Formula & Case & Functional & Remark & Initial-state ΔBE(Ga 1s) vs. the Ga mean in the defect-free film [eV] & Initial-state Ga 1s core-level binding energy shift relative to the same atom in the defect-free structure [eV] \\
\hline
amorphous InGaZnO4 of low density (5.53 g/cm³) & Ga atom (bonded to 5 O; 3.69 Å from the defect) at an O vacancy (charge +2; the missing O was bonded to 2 In and 1 Ga; nearest metals In at 2.1 Å, In at 2.5 Å, Ga at 2.6 Å, Ga at 3.2 Å and Zn at 3.6 Å) & r2SCAN & not checked against measurements; a learned potential made the glass; includes a lasting rearrangement of the glass; without the cell's charged background, about 0.2 eV higher per unit of positive charge; with the core hole its sign may differ & -0.51 & 0.06 \\